Simulation summary

At the RPBE ΔSCF on r2SCAN+rVV10 geometries level, a surface Mo atom (bonded to 10 Mo, and to C of the adsorbate; 0.1 Å above the adsorbate-free surface's top heavy atom; one of 2 alike) beside intact adsorbed C2H4 on bare Mo(110) surface (coverage 0.89 per nm²) (remark: at best metastable, as a reacted form is lower) shows an EB(Mo 3d5/2) (EF = 0, calibrated to one experimental line) of 227.77 eV and a Mo 3d5/2 core-level shift with respect to the substrate line of -0.13 eV.
According to RPBE//rev-vdW-DF2, an adlayer of atomic Si on Ni-terminated δ-Ni2Si(100) (axes b < a < c) (1.05 nm² cell) (remark: not checked against measurements) has an average formation energy per adsorbate at a coverage of 1.0 nm⁻², relative to gas-phase SiH4 and H2 of -0.51 eV, an average formation energy per adsorbate at a coverage of 3.8 nm⁻², relative to gas-phase SiH4 and H2 of -0.46 eV, an average formation energy per adsorbate at a coverage of 7.6 nm⁻², relative to gas-phase SiH4 and H2 of -0.40 eV, an average formation energy per adsorbate at a coverage of 9.6 nm⁻², relative to gas-phase SiH4 and H2 of -0.34 eV, an average formation energy per adsorbate at a coverage of 11.5 nm⁻², relative to gas-phase SiH4 and H2 of -0.32 eV and an average formation energy per adsorbate at a coverage of 13.4 nm⁻², relative to gas-phase SiH4 and H2 of -0.27 eV.
According to DFT-HSE06, a Si dangling bond (backed by two Si and one O) near the interface of SiO2 on Si(001) under 1.5% biaxial tension (0.8 Å into the Si from interface 2) (remark: one site in one model; this method failed its lab check) has a vertical (Franck–Condon) transition level from charge state +1 to 0, above EV of Si of 0.75 eV, a Franck-Condon shift in the final state of the +1 → 0 charge transition of 0.30 eV, a vertical (Franck–Condon) transition level from charge state 0 to +1, above EV of Si of -0.04 eV, a Franck-Condon shift in the final state of the 0 → +1 charge transition of 0.49 eV and a ΔQ (+1/0) of 2.8 amu^½ Å.
According to PBE0-D3(BJ), the gas-phase reaction NbF5(CO) → NbF5 + CO has a Nb-C bond distance to the departing ligand in the reactant complex of 2.541 angstrom, a total WMBO to the leaving ligand of 0.26, an inverse compliance constant of the breaking bond of 40 N/m, a net charge on the dissociating ligand in the undissociated reactant from Bader analysis of 0.07 e and an electronic dissociation energy with fragments kept at their geometries in the reactant of 53 kJ/mol.
At the RPBE ΔSCF on r2SCAN+rVV10 geometries level, a C atom (in C2H6In; bonded to 3 H and In; one of 2 alike) of the adsorbed product of the step InMe3 → InMe2* + Me* on bare Rh(111) surface (coverage 1.01 per nm²) (remark: its lab check passed, but had no case like this; the product may have lower forms) shows an EB(C 1s) (EF = 0, calibrated to one experimental line) of 282.89 eV.
According to rev-vdW-DF2, solid Fe2(CO)6(S2) (molecular crystal, space group P-1, 2 formula units per primitive cell) has a calculated density of 2.141 g/cc and a lowest zone-center optical phonon frequency of 28 cm-1.
At the HSE06 on r2SCAN geometries level, an O atom (bonded to 3 In and 1 Ga at 1.92 to 2.27 Å) in amorphous In-Ga-Zn-O (In:Ga:Zn = 2:1:1) (defect-free, quenched sample 5) (remark: such values missed their lab check; a learned potential made the glass) shows a nuclear quadrupole coupling constant C_Q of ¹⁷O of 3.77 MHz.
At the r2SCAN+rVV10 level, an unsupported (0001) slab of corundum-type α-Al2O3 (space group R-3c) containing 12 cation layers (indexed on a 4.8 × 4.8 × 13.0 Å cell, bare) (remark: this method missed its lab check) shows an interlayer relaxation between cation layers 1 and 2 relative to the bulk (numbered from the surface, averaged over both faces) of -20.5 %, an interlayer relaxation between cation layers 2 and 3 relative to the bulk (numbered from the surface, averaged over both faces) of 3.2 %, an interlayer relaxation between cation layers 3 and 4 relative to the bulk (numbered from the surface, averaged over both faces) of 0.7 %, an interlayer relaxation between cation layers 4 and 5 relative to the bulk (numbered from the surface, averaged over both faces) of -0.2 %, an interlayer relaxation between cation layers 5 and 6 relative to the bulk (numbered from the surface, averaged over both faces) of 0.1 % and an interlayer relaxation between cation layers 6 and 7 relative to the bulk (numbered from the surface, averaged over both faces) of 0.1 %.
According to transition-state theory on CCSD(T)//PBE0-D3(BJ), the gas-phase reaction PMe3 + NH3 → PMe2(NH2) + CH4 (remark: not checked against measurements; the barrier from the reactants' complex may be much higher) has a log10 k_eff (s⁻¹) per molecule at 100 Pa co-reactant pressure and 200 °C of -29.0, a log10 k_eff (s⁻¹) per molecule at 100 Pa co-reactant pressure and 300 °C of -23.3 and a log10 k_eff (s⁻¹) per molecule at 100 Pa co-reactant pressure and 400 °C of -19.3.
According to r2SCAN + one-dimensional multiphonon theory with HSE06 coupling, N_i in 4H-SiC (space group P6_3mc) (net spin 0 μB at charge +1 and 1 μB at charge 0) (remark: other routes probably dominate; such values missed their lab check badly, and real capture can be far faster) has a direct nonradiative multiphonon electron capture cross section at T = 300 K, initial charge state +1 of 2.3e-22 cm².
At the LAK on r2SCAN geometries level, an O atom (bonded to 2 In and 1 Ga; 2.63 Å from the defect) at interstitial H (charge -1; as a hydroxyl; nearest metals Zn at 2.4 Å, Zn at 2.5 Å, Zn at 2.6 Å, In at 3.3 Å and Ga at 3.4 Å) in amorphous InGaZnO4 of low density (5.53 g/cm³) (remark: such values missed their lab check; a learned potential made the glass; it may ionize in a larger cell; metals trap two of the electrons, and in HSE06 such forms are almost never as stable as charge +1; includes a lasting rearrangement of the glass) shows a nuclear quadrupole coupling constant C_Q of ¹⁷O of 4.51 MHz.
At the LAK on r2SCAN geometries level, a Zn atom (neighbours O at 1.84, 1.88 and 1.90 Å; nearest metal Zn at 2.79 Å; 2.88 Å from the defect) at interstitial H (charge +1; as a hydroxyl; nearest metals Zn at 2.3 Å, Ga at 2.5 Å, Zn at 2.5 Å, In at 2.6 Å and Zn at 2.9 Å) in amorphous In-Ga-Zn oxide (In:Ga:Zn = 1:1:4) (remark: such values missed their lab check; a learned potential made the glass; includes a lasting rearrangement of the glass) shows a ⁶⁷Zn quadrupole coupling constant (C_Q) of 57.8 MHz and an electric-field-gradient (EFG) asymmetry η of 0.30.
At the ωB97M-V//ωB97X-D3(BJ) level, the gas-phase dissociative ionization e⁻ + ScCl3(NHMe2) → ScCl2(NHMe2)⁺ + Cl + 2 e⁻ (remark: not checked against measurements) shows a reaction threshold energy from thermochemistry at 0 K of 11.34 eV.
At the r2SCAN-D4//ωB97X-D3(BJ) level, gaseous HfCl4(NCMe) (name: (acetonitrile)tetrachlorohafnium) (remark: not checked against measurements) shows an IE_v of 10.00 eV, an IP_ad of 9.40 eV, a vertical electron affinity of 0.53 eV, an electron affinity E(optimized neutral) − E(optimized anion) of 1.43 eV and an anion vertical detachment energy of 2.97 eV.
At the r2SCAN on r2SCAN+rVV10 geometries level, reacted NF3 (split into CH3F2N (with CH3 from the slab, with no bond to the surface) and F (on Si)) on CH3-terminated amorphous SiO2 (4.1 Si-CH3 nm⁻²) (coverage 0.69 per nm²) (remark: one small patch, and a learned potential made the glass; other products may be lower) shows a ΔE_vac (adsorbate-covered minus adsorbate-free surface) of 0.02 eV.
According to harmonic transition-state theory on rev-vdW-DF2, the reaction Mo(CH3C(CH2)(CH3)N)* → Mo* + CH3C(CH2)(CH3)N* on Si-terminated tetragonal MoSi2(112) (remark: this method missed its lab check on barriers; no saddle, and the path may rise further) has a log10 k_fwd (s⁻¹) at 200 °C of 2.9, a log10 k_fwd (s⁻¹) at 300 °C of 4.5 and a log10 k_fwd (s⁻¹) at 400 °C of 5.7.
At the DFT-r2SCAN level, an In atom (with a share of the trapped electrons; neighbours O at 2.16, 2.23, 2.27, 2.31 and 2.44 Å; nearest metal Zn at 2.71 Å; 1.89 Å from the defect) at an O vacancy (charge 0; the missing O was bonded to 2 In and 1 Zn; nearest metals Zn at 1.7 Å, In at 1.9 Å, In at 2.1 Å, In at 3.3 Å and Zn at 3.5 Å) in amorphous In-Ga-Zn-O (In:Ga:Zn = 2:1:3) (remark: not checked against measurements; a learned potential made the glass; it may ionize in a larger cell; with the core hole its sign may differ) shows an initial-state In 1s core-level binding energy shift relative to the In average in the defect-free film of 0.35 eV and a change in the atom's initial-state In 1s binding energy on introducing the defect of 0.50 eV.
At the ωB97M-V/SMD//B3LYP-D4 with no outer waters level, the aqueous half-reaction [MoO2Cl2(OH)]²⁻ + H2O + H⁺ + e⁻ ⇌ [MoCl2(OH)4]²⁻ (remark: this method missed its lab check; the method's mean absolute error on like measurements is 0.49 V) shows a standard reduction potential vs. SHE of -0.09 V.
At the DFT-PBEsol level, Zr_Ga in zinc-blende GaP (charge +1) (remark: from a small supercell, whose images affect the defect strongly) shows an onsite force constant Φii of the zirconium atom along any direction of 13.7 eV/Å².
At the DFT-r2SCAN level, a random diamond-cubic Si0.333Ge0.667 alloy shows an average Bader charge of Ge of -0.11 e and an average Bader charge of Si of 0.23 e.
At the r2SCAN+rVV10 level, Be in place of Zn at the 180° domain wall on (21-30) in wurtzite ZnO (an IDB* with a kink every 2½ cells, whose step moves those kinks, charge 0, one defect per 89 Å² of wall) (remark: not checked against measurements) shows a binding energy of the defect to the domain wall, positive for attraction of 0.094 eV and an absolute value of the defect energy difference between the two domains of 0.000 eV.
According to B2GP-PLYP-D3(BJ)//ωB97X-D3(BJ), the gas-phase ion-pair formation e⁻ + V(O)Me → VMe⁺ + O⁻ + e⁻ (remark: not checked against measurements; a structure keeps a stray imaginary mode) has a reaction threshold energy from thermochemistry at 0 K of 11.88 eV.
According to optB88-vdW//r2SCAN+rVV10, the reaction N-H* + SiMe3Cl → N-SiMe3* + HCl (SiMe3Cl = chlorotrimethylsilane) on amorphous Si3N4, surface groups: 4.3 NH2/nm² + 4.3 NH/nm² (1.16 nm² cell) (remark: not checked against measurements; its edge-sharing tetrahedra may be unusually reactive; one patch of a glass that a learned potential made; the adsorbed by-product has given its proton to another atom; the slab has a lower form) has a reaction energy to the adsorbed products, relative to the separated reactants of -0.76 eV and a reaction energy for desorption of the gaseous product of 0.77 eV.
At the B3LYP-D4/C-PCM level, the second intermediate in the aqueous cleavage of the Si-N bond of Si(NH2)3-NHSi(CH3)3 (a cluster model of SiCN) by acid hydrolysis with H3O⁺ (3 further explicit waters, etchant at 1 mol/L, associative path; at this point: adduct) shows an internuclear distance of the scissile Si–N bond to the leaving group of 1.735 angstrom, an internuclear separation R(Si–O) of the new bond of 1.803 angstrom and an angle between the newly formed bond and the leaving-group bond of 95 degrees.